Calculated properties

1. Nb2WSe2S4 (Cm, No. 8): rVV10 (remark: doubtful: the cell and its end members may not have kept one structure) ΔE_mix vs. C2/m Nb2WSe6 and C2/m Nb2WS6 2.772 meV/atom